Computed values

Task: estimate the r2SCAN ΔSCF on r2SCAN+rVV10 geometries result for a C atom (bonded to H, 2 C and Ru; one of 5 alike) of intact adsorbed RuCp2 on bare W(110) (coverage 0.88 per nm²) (remark: its lab check passed, but had no case like this; partly dissociated, with a bond stretched by over 18%).
Answer: core-level C 1s binding energy (from the Fermi level, calibrated to one measured line) 284.48 eV

Task: estimate the PBEsol ΔSCF on r2SCAN+rVV10 geometries result for a C atom (in C10H24N3W; bonded to 3 H and N; one of 2 alike) of the adsorbed product of the step O-H* + W(NtBu)2(NMe2)2 → O-W(NtBu)2(NMe2)* + HNMe2 on (101)-oriented α-cristobalite SiO2 with a single-silanol surface concentration of 4.9 × 10¹⁴ cm⁻² (coverage 0.61 per nm²) (remark: its lab check passed, but had no case like this; the product may have lower forms).
Answer: core-level C 1s binding energy (from the vacuum level of the adsorbate-free surface, calibrated to one measured line) 291.18 eV

Q: What does r2SCAN ΔSCF on r2SCAN+rVV10 geometries give for a C atom (bonded to 3 H and Si; one of 2 alike) of intact adsorbed SiMe2(NMe2)2 on bare Co(0001) (coverage 1.19 per nm²) (remark: its lab check passed, but had no case like this; the hole is probably overscreened in this small cell)?
A: The core-level C 1s binding energy (from the Fermi level, calibrated to one measured line) is 284.66 eV.

Q: What does HSE06 ΔSCF on r2SCAN+rVV10 geometries give for a C atom (bonded to 3 H and C; one of 6 alike) of gaseous triisopropylaluminium (Al(iPr)3) (isolated molecule) (remark: its lab check passed, but lacked some of these elements)?
A: The core-level C 1s binding energy (from the vacuum level, calibrated to one measured line) is 290.20 eV and the core-level C 1s binding-energy shift (relative to C bonded to 4 H in gaseous CH4) is -0.64 eV.

Q: What does r2SCAN ΔSCF on r2SCAN+rVV10 geometries give for a C atom (in C6H18HfN3; bonded to 3 H and N; one of 6 alike) of the adsorbed product of the step Hf(NMe2)4 → Hf(NMe2)3* + NMe2* on bare monoclinic HfO2(-111) (coverage 0.76 per nm²) (remark: its lab check passed, but had no case like this; the product may have lower forms)?
A: The core-level C 1s binding energy (from the vacuum level of the adsorbate-free surface, calibrated to one measured line) is 290.99 eV.

Task: estimate the RPBE ΔSCF on r2SCAN+rVV10 geometries result for a C atom (in CO; bonded to O, and to 3 Rh of the surface; one of 2 alike) of reacted dicobalt hexacarbonyl tert-butylacetylene (split into C10H10Co2O4 (on Rh) and 2 × CO (on Rh)) on bare Rh(111) surface (coverage 1.01 per nm²) (remark: its lab check passed, but had no case like this; other products may be lower).
Answer: core-level C 1s binding energy (from the Fermi level, calibrated to one measured line) 285.20 eV

Q: What does PBEsol ΔSCF on r2SCAN+rVV10 geometries give for a C atom (in C2H7GaN; bonded to 3 H and C) of the adsorbed product of the step N-GaEt2* + NH3 → N-GaEt(NH2)* + C2H6 (earlier: GaEt3 binds at N-H and loses Et as C2H6) on NH2/NH-terminated β-Si3N4(0001) with 6.0 NH2 nm⁻² and 6.0 NH nm⁻² (coverage 0.67 per nm²) (remark: its lab check passed, but had no case like this; the product may have lower forms)?
A: The core-level C 1s binding energy (from the vacuum level of the adsorbate-free surface, calibrated to one measured line) is 288.89 eV.

Task: estimate the RPBE ΔSCF on r2SCAN+rVV10 geometries result for a C atom (in C8H21N2Si; bonded to 3 H and C; one of 4 alike) of reacted SiH2(NEt2)2 (split into C8H21N2Si (on Co and Si) and H (on Co)) on CoSi2(111) (bare, Si-Co-Si termination) (coverage 0.91 per nm²) (remark: its lab check passed, but had no case like this; other products may be lower; the hole is probably overscreened in this small cell).
Answer: core-level C 1s binding energy (from the Fermi level, calibrated to one measured line) 285.22 eV

Q: What does PBEsol ΔSCF on r2SCAN+rVV10 geometries give for a C atom (bonded to H, O and 2 C) of intact adsorbed AlMe2(OiPr) on Si(100)-(2×1), with one OH and one H on each dimer, and every OH on the same side of the row (coverage 0.85 per nm²) (remark: its lab check passed, but had no case like this)?
A: The core-level C 1s binding energy (from the vacuum level of the adsorbate-free surface, calibrated to one measured line) is 290.45 eV.

Task: estimate the r2SCAN ΔSCF on r2SCAN+rVV10 geometries result for a C atom (bonded to 3 H and C) of intact adsorbed EtOH on bare Mo(110) surface (coverage 0.89 per nm²).
Answer: core-level C 1s binding energy (from the Fermi level, calibrated to one measured line) 285.65 eV

Task: estimate the r2SCAN ΔSCF on r2SCAN+rVV10 geometries result for a C atom (bonded to 2 H, O and C) of intact adsorbed EtOH on GaAs(110) (clean surface) (coverage 0.74 per nm²) (remark: its lab check passed, but had no case like this; less sure, as electrons probably drifted into a level that the hole pulls down).
Answer: core-level C 1s binding energy (from the vacuum level of the adsorbate-free surface, calibrated to one measured line) 291.95 eV

Q: What does RPBE ΔSCF on r2SCAN+rVV10 geometries give for a C atom (bonded to H and 2 C; one of 3 alike) of intact adsorbed benzaldehyde on bare Cu(111) surface (coverage 1.14 per nm²) (remark: its lab check passed, but had no case like this)?
A: The core-level C 1s binding energy (from the Fermi level, calibrated to one measured line) is 284.28 eV.